At the r²SCAN level, an In atom (bonded to 6 O; 3.57 Å from the defect) at an O vacancy (charge +2; the missing O was bonded to 2 In and 1 Zn; nearest metals Zn at 1.5 Å, In at 2.1 Å, Zn at 2.7 Å, In at 2.9 Å and Zn at 3.1 Å) in amorphous InZnO_x (In/Zn = 2/1) (remark: such values missed their lab check, which had only other elements; a learned potential made the glass) shows a quadrupole coupling C_Q of ¹¹⁵In of -149 MHz and a field-gradient asymmetry η of 0.84. According to LAK on r2SCAN geometries, an In atom (with a share of the trapped electrons; neighbours O at 2.08, 2.12 and 2.31 Å; nearest metal Zn at 2.61 Å; 1.79 Å from the defect) at an O vacancy holding one H (charge -1; as H on metal; the missing O was bonded to 2 In and 2 Zn; nearest metals Zn at 1.7 Å, In at 1.8 Å, Zn at 2.0 Å, In at 2.4 Å and In at 3.5 Å) in a-In–Ga–Zn–O with cation ratio In:Ga:Zn = 2:1:3 (remark: such values missed their lab check, which had only other elements; a learned potential made the glass; it may ionize in a larger cell; metals trap two of the electrons, and in HSE06 such forms are almost never as stable as charge +1) has a quadrupole coupling C_Q of ¹¹⁵In of -452 MHz and a field-gradient asymmetry η of 0.58. At the r²SCAN level, an In atom (with a share of the trapped electrons; neighbours O at 2.12, 2.15, 2.18 and 2.44 Å; nearest metal In at 2.84 Å; 4.49 Å from the defect) at interstitial H (charge -1; as a hydroxyl; nearest metals Ga at 2.3 Å, Ga at 2.3 Å, Zn at 2.8 Å, Zn at 3.0 Å and In at 3.0 Å) in a-In–Ga–Zn–O with cation ratio In:Ga:Zn = 1:2:1 (remark: such values missed their lab check, which had only other elements; a learned potential made the glass; metals trap two of the electrons, and in HSE06 such forms are almost never as stable as charge +1; includes a lasting rearrangement of the glass) shows a quadrupole coupling C_Q of ¹¹⁵In of 397 MHz and a field-gradient asymmetry η of 0.07. According to r²SCAN, an In atom (bonded to 5 O; to 6 O without the defect; 3.74 Å from the defect) at interstitial H (charge +1; as a hydroxyl; nearest metals In at 2.5 Å, In at 2.6 Å, Ga at 2.9 Å, In at 3.2 Å and In at 3.5 Å) in low-density a-InGaZnO4 model with ρ = 5.53 g·cm⁻³ (remark: such values missed their lab check, which had only other elements; a learned potential made the glass) has a quadrupole coupling C_Q of ¹¹⁵In of -354 MHz and a field-gradient asymmetry η of 0.28. According to r²SCAN, an In atom (bonded to 5 O and 1 H; to 6 O without the defect; 1.95 Å from the defect) at an O vacancy holding two H (charge 0; as two H on metals; the missing O was bonded to 3 In; nearest metals In at 1.9 Å, In at 2.3 Å, In at 2.4 Å, Zn at 3.2 Å and Zn at 3.3 Å) in amorphous In-Zn oxide (In:Zn = 1:1) (remark: such values missed their lab check, which had only other elements; a learned potential made the glass; includes a lasting rearrangement of the glass) has a quadrupole coupling C_Q of ¹¹⁵In of 98 MHz and a field-gradient asymmetry η of 0.60. According to LAK on r2SCAN geometries, an In atom (bonded to 6 O; to 5 O without the defect; 2.56 Å from the defect) at interstitial H (charge +1; as a hydroxyl; nearest metals Zn at 2.4 Å, Zn at 2.5 Å, In at 2.6 Å, Ga at 2.6 Å and Ga at 2.8 Å) in a-In–Ga–Zn–O with cation ratio In:Ga:Zn = 4:1:1 (remark: such values missed their lab check, which had only other elements; a learned potential made the glass) has a quadrupole coupling C_Q of ¹¹⁵In of -299 MHz. According to HSE06 on r2SCAN geometries, an In atom (bonded to 6 O; to 5 O without the defect; 2.79 Å from the defect) at an O vacancy holding two H (charge +2; as one H on metal and a hydroxyl; the missing O was bonded to 2 In and 1 Ga; nearest metals Ga at 1.8 Å, In at 2.3 Å, In at 2.9 Å, In at 3.7 Å and Ga at 3.7 Å) in amorphous InGaO_x (In/Ga = 1/1) (remark: such values missed their lab check, which had only other elements; a learned potential made the glass) has a quadrupole coupling C_Q of ¹¹⁵In of 332 MHz. According to r²SCAN, an In atom (bonded to 5 O at 2.10 to 2.29 Å) in a-In–Ga–Zn–O with cation ratio In:Ga:Zn = 10:1:1 (defect-free quenched configuration #7) (remark: such values missed their lab check, which had only other elements; a learned potential made the glass) has a quadrupole coupling C_Q of ¹¹⁵In of 168 MHz and a field-gradient asymmetry η of 0.31. At the HSE06 on r2SCAN geometries level, an In atom (with a share of the trapped electrons; neighbours O at 2.08, 2.10, 2.14 and 2.25 Å; nearest metal In at 2.84 Å; 4.87 Å from the defect) at interstitial H (charge -1; as a hydroxyl; nearest metals In at 2.5 Å, In at 2.5 Å, Zn at 2.5 Å, In at 2.6 Å and In at 2.7 Å) in a-In–Ga–Zn–O with cation ratio In:Ga:Zn = 5:1:3 (remark: such values missed their lab check, which had only other elements; a learned potential made the glass; it may ionize in a larger cell; metals trap two of the electrons, and in HSE06 such forms are almost never as stable as charge +1; includes a lasting rearrangement of the glass) shows a quadrupole coupling C_Q of ¹¹⁵In of -98 MHz and a field-gradient asymmetry η of 0.71. At the r²SCAN level, an In atom (neighbours O at 2.11, 2.11, 2.17 and 2.22 Å; H at 1.77 Å; nearest metal Zn at 3.18 Å; 1.77 Å from the defect) at an O vacancy holding one H (charge -1; as H on metal; the missing O was bonded to 3 In; nearest metals In at 1.9 Å, In at 2.0 Å, In at 3.4 Å, In at 3.5 Å and Zn at 3.5 Å) in amorphous In-Zn oxide (In:Zn = 5:1) (remark: such values missed their lab check, which had only other elements; a learned potential made the glass; it may ionize in a larger cell; metals trap two of the electrons, and in HSE06 such forms are almost never as stable as charge +1) shows a quadrupole coupling C_Q of ¹¹⁵In of -171 MHz and a field-gradient asymmetry η of 0.64. At the LAK on r2SCAN geometries level, an In atom (bonded to 6 O; 2.65 Å from the defect) at interstitial H (charge +1; as a hydroxyl; nearest metals Ga at 2.4 Å, Ga at 2.6 Å, Ga at 2.6 Å, In at 2.6 Å and In at 2.9 Å) in a-In–Ga–Zn–O with cation ratio In:Ga:Zn = 3:2:1 (remark: such values missed their lab check, which had only other elements; a learned potential made the glass) shows a quadrupole coupling C_Q of ¹¹⁵In of 200 MHz. At the HSE06 on r2SCAN geometries level, an In atom (bonded to 6 O at 2.06 to 2.46 Å) in amorphous InGaO_x (In/Ga = 2/1) (defect-free quenched configuration #7) (remark: such values missed their lab check, which had only other elements; a learned potential made the glass; the sign means little, as η is near 1) shows a quadrupole coupling C_Q of ¹¹⁵In of -223 MHz.